Simulation summary

At the DFT-r2SCAN level, Rh5Ru in P4/mmm shows a density of 12.45 g/cm3, a mean NN distance of 2.669 Å, an a-axis lattice constant of 2.682 Å, a c-axis length of 11.41 Å and a mean bond length between the Ru site and its 12 nearest neighbours of 2.667 Å.